crystal & symmetry & case & method & remark & result & experiment \\
\hline
CuLaOTe (1 0 2) & No. 129 & - & r2SCAN & - & VBM depth below vacuum 3.59 eV & - \\
LaY17Ir6O36 & P1 & - & r²SCANh & - & mean atomic volume 13.6 Å^3/atom & - \\
tetragonal CdCu2GeSe4 & - & - & HSE06 & - & lowest antisite pair formation energy 0.33 eV & - \\
Ag3CuS2 & I41/a & - & r2SCAN & - & theoretical density 6.49 g cm⁻³; decomposition energy (negative if stable) 13 meV per atom; cohesive energy per atom 3.21 eV atom⁻¹ & Ag3CuS2 (jalpaite, I41/amd): density = 6.82 g/cm³ \\
Sc3Se4 & No. 12 & - & r2SCAN & - & bulk modulus 59 GPa & - \\
Al4Se3 & No. 58 & - & HSE06 & - & calculated minimum direct energy gap 0.66 eV; bandgap calculated with spin–orbit coupling (SOC) 0.65 eV & - \\
OsTa & No. 221 & - & r2SCAN & - & theoretical density 19.35 g cm⁻³; cohesive energy per atom 8.29 eV atom⁻¹; N(E_F) 1.106 per eV per atom & - \\
Mg2HgSe3 & Cc & - & r²SCAN+rVV10 & - & shear modulus 15 GPa; modulus of elasticity 42 GPa & - \\
InSnSe & R-3m & orbitals: In Se Sn & r²SCAN+rVV10 & - & single-layer E_vac − E_VBM (E_vac − E_F for a metal) 4.735 eV; work function difference ΔΦ between the two faces of a free-standing layer 0.00 eV; calculated band gap shift of the free-standing single layer relative to the bulk 0.00 eV; total magnetic moment per area of an isolated single layer 0 μB per nm²; exfoliation energy 17.0 meV/Å² & - \\
Nb4O6Sr & No. 123 & - & r2SCAN & - & heat of formation -2.64 eV atom⁻¹ & - \\
Ac2Sb3O9H3 & Pnma & - & r2SCAN & - & mean atomic volume 14.6 Å^3/atom & - \\
ThRu3Si2 & P6/mmm & (11-21) surface & r2SCAN & - & vacuum work function 4.38 eV & - \\
Ga2GeMn2 (1 1 -1) & No. 12 & - & r2SCAN & - & vacuum work function 4.09 eV & - \\
Al2IrMn & No. 123 & - & r2SCAN & - & theoretical density 9.21 g cm⁻³; decomposition energy (negative if stable) 91 meV per atom; cohesive energy per atom 5.04 eV atom⁻¹; N(E_F) 0.34 per eV per atom & - \\
Zn2GeO4 & R-3 & O vacancy & the study of a defect in HSE06 (with r²SCAN's lattice and size correction) & - & HSE06 trap depth of the deepest defect level, relative to the nearest band edge 1.81 eV & - \\
spinel CdCr2Se4 & No. 227 & - & r²SCAN+U & - & heat of formation -0.74 eV atom⁻¹ & - \\
PtTeY4 & No. 62 & - & r2SCAN & - & calculated VBM–CBM gap 0.00 eV & - \\
InLa2O2 (1 0 7) & No. 139 & - & r2SCAN & - & surface energy σ 0.76 J/m2 & - \\
Cd4Ta2O9 & P-3c1 & - & HSE06 & - & calculated minimum direct energy gap 3.94 eV & - \\
K3Ag2 & C2/c & - & r2SCAN & - & bulk modulus 11 GPa & - \\
GaLiMg2Te4 & No. 121 & - & DD-r²SCANH with spin-orbit coupling & - & calculated VBM–CBM gap 2.87 eV & - \\
Fe3MnP2 & No. 6 & - & r2SCAN & - & theoretical density 6.94 g cm⁻³; decomposition energy (negative if stable) 27 meV per atom; cohesive energy per atom 4.40 eV atom⁻¹; N(E_F) 0.46 per eV per atom & - \\
wurtzite-derived N3PZn2 & - & - & r2SCAN & - & theoretical density 5.40 g cm⁻³; decomposition energy (negative if stable) -202 meV per atom; cohesive energy per atom 4.00 eV atom⁻¹ & - \\
Fe5Ni3 & Cmmm & (221) surface & RPBE & - & surface energy σ 1.91 J/m2 & - \\
Cd2InLiTe4 & No. 121 & - & r²SCAN+rVV10 & - & theoretical density 5.25 g cm⁻³; decomposition energy (negative if stable) -1 meV per atom; cohesive energy per atom 2.73 eV atom⁻¹ & - \\
Co16GaRu47 & No. 8 & - & r2SCAN & - & largest local moment 1.37 μB; μ_0M_s 0.00 T; absolute spin polarisation at the Fermi level 0.00 % & - \\
Ca7GeO48Pt24 & No. 65 & - & PBEsol & - & net magnetic moment μ 0.00 Bohr magnetons per atom & - \\
BaGeO3 (10-10) & No. 194 & - & r²SCAN+rVV10 & the crystal distorts in a learned potential & ionization potential (semilocal DFT) 4.48 eV; semilocal electron affinity χ = E_vac − E_C -0.04 eV & - \\
Al3Fe4 & No. 139 & - & r2SCAN & - & mean energy for a set of vacant lattice sites 1.56 eV & - \\
AgPSr & No. 194 & - & r2SCAN & - & theoretical density 5.38 g cm⁻³; decomposition energy (negative if stable) -56 meV per atom; cohesive energy per atom 3.58 eV atom⁻¹ & - \\
CrB-type BNb (0 1 0) & - & - & RPBE & on (010), with the saddle 2.39 eV below the gas & RPBE activation energy for CO dissociation from the gas phase 0.00 eV & - \\
Pt3Sb4Zr3 & No. 220 & Al at the Zr position & a hydrogen-like model (on r²SCAN's band mass) & a hydrogen-like estimate & energy of the defect's acceptor level (E_VBM = 0) 0.01 eV; depth of the defect's deepest level from the nearer band edge 0.01 eV & - \\